Within DFT (r2SCAN), a monovacancy ($\mathrm{V_{Ir}}$) in Ir in Fm$\bar{3}$m, #225 (remark: not checked against measurements) is found to have a migration volume of 3.5 Å³, a harmonic transition state theory (hTST) attempt frequency of 67 THz and a magnitude of the imaginary frequency at the saddle point of 2.4 THz. Within transition-state theory on ωB97M-V//r2SCAN+rVV10, the reaction Ge-H* + BCl3 → Ge-Cl* + BHCl2 on Ge(100)-(2×1):H with one H per dimer atom (1.28 nm² supercell, gas pressure 10 Pa) (remark: r2SCAN+rVV10 missed its lab check on sticking probabilities) is found to have an activation energy of the reaction from the adsorbed state, from the local Arrhenius slope at 250 °C of 0.50 eV, a base-10 logarithm of the unimolecular rate constant from the adsorbed state in s⁻¹ at 250 °C of 7.8, a lg(k$_{rev}$/s⁻¹), T = 250 °C of 6.1 and a decadic logarithm of the reaction probability per incident molecule at 250 °C of -7.1.